DFT results

crystal & theory & largest atomic magnetic moment [Bohr magnetons] & net magnetization [T] & E(lowest non-FM order) − E(FM) [meV per magnetic atom] \\
\hline
double perovskite FeIrLa2O6 & r2SCAN meta-GGA & 3.78 & 0.00 & -22 \\